rev-vdW-DF2 predicts that Ti(CH3CH(CH3)OH)(CH3CH(CH3)O)N adsorbed on N/Ti-terminated TiN(100) has a longest C-O bond length within the adsorbate of 1.47 Å and a Ti-N bond length within the adsorbate of 1.74 Å.